First-principles data

r2SCAN+rVV10 gives a w-ZnO(0001) parallel-plate capacitor (WSi2(110) plates, shorted, V = 0) (8 cation planes, WSi2 (tetragonal) pseudomorphically strained to the film, idealized sharp single-domain stack) (remark: not checked against measurements) an algebraically smaller principal strain of the electrode made commensurate with the film (compression negative) of -5.8 % and a max. principal electrode strain for lattice matching to the film (tensile > 0) of -5.1 %.